DFT results

Compound & Symmetry & Case & Method & Remark & Surface energy [J/m²] \\
\hline
CuAg(1 0 0) slab & P4/nmm, No. 129 & 7.1 Å film & DFT-PBEsol & - & 1.47 \\
AgCu3 & R-3m & (11-20) surface, 6.6 Å film & BEEF-vdW & doubtful: it includes the strain energy of another functional's geometry & 1.03 \\
AgSO$_{4}$(1 0 0) slab & I$\bar{4}$, No. 82 & 11.7 Å film & DFT (r2SCAN) & - & 0.22 \\
MoGeSi(1 1 0) slab & P4/mmm, No. 123 & 9.2 Å film & TM & doubtful: it includes the strain energy of another functional's geometry & 2.40 \\
Ag$_{2}$Ca$_{4}$Sr(0 0 1) slab & P2$_{1}$/m, No. 11 & 8.2 Å film & r2SCAN+SOC & - & 0.54 \\
Mg$_{3}$Ba(0001) slab & P6$_{3}$/mmc, No. 194 & 8.0 Å film & DFT (LDA) & doubtful: it includes the strain energy of another functional's geometry & 0.54 \\
CuPtFe(1 0 0) slab & Imm2, No. 44 & 5.4 Å film & hybrid DFT (HSE06) & doubtful: it includes the strain energy of another functional's geometry & 1.85 \\
ordered Si$_{0.5}$Ge$_{0.5}$O$_{2}$(0 1 0) slab & Cmmm, No. 65 & 9.2 Å film & PBEsol+D3(BJ) & doubtful: it includes the strain energy of another functional's geometry & 1.69 \\
Ca2CoTeO6 & P21/c & (010) surface, 5.6 Å film & DFT-PBEsol & doubtful & 0.90 \\
CuTiHf(1 1 0) slab & P4/nmm, No. 129 & 10.8 Å film & r2SCAN+rVV10 & - & 2.33 \\
Bi$_{2}$AgO$_{3}$F(0 1 0) slab & P2$_{1}$/m, No. 11 & 7.1 Å film & SevenNet-l3i5+D3(BJ) (machine-learned potential) & - & 0.59 \\
AgPt$_{3}$(11$\bar{2}$0) slab & R$\bar{3}$m, No. 166 & 4.1 Å film & PET-OMat-S (machine-learned potential) & - & 1.67 \\
SrO$_{3}$(1 0 0) slab & Aea2, No. 41 & 17.6 Å film & DFT (LDA) & doubtful: it includes the strain energy of another functional's geometry & 0.61 \\
Pd5Se2 & C2/c & (001) surface, 10.9 Å film & r2SCAN+SOC & doubtful: it includes the strain energy of another functional's geometry & 0.79 \\
CoFe$_{2}$Mn$_{2}$(0 1 0) slab & Fmmm, No. 69 & 7.9 Å film & PET-OMat-S (machine-learned potential) & - & 2.34 \\
Ca2YAg & P4mm & (110) surface, 12.9 Å film & hybrid DFT (HSE06) & doubtful: it includes the strain energy of another functional's geometry & 0.61 \\